First-principles data

According to DFT-r2SCAN, a Si vacancy near the interface of HfO2 on Si(001) (1.7 Å into the Si from interface 1, the upper (001) face of Si against HfO2, at a site bonded to 4 Si) (remark: one site in one model; the defect moves or rebonds away from this site; includes a wider rearrangement of the stack; the carrier is trapped on other atoms nearby; not converged with the cell's size; the same calculation in HSE06 missed its lab check) has an effective Hubbard correlation energy U of the defect at charge -1 of -0.17 eV. At the PBEsol on HSE06 geometries level, the Ca$_{\mathrm{Al}}$-Ca$_{\mathrm{Al}}$ associate in 2H-AlN (charge 0, spin 1, about C1 symmetry, nucleus: Ca with 4 N at 2.18 to 2.25 Å, part of the defect, 2.21 Å from the atom with the most spin) shows a C$_{Q}$(⁴³Ca) of -3.14 MHz and a net unpaired spin inside the atomic Voronoi polyhedron of 0.047 electrons.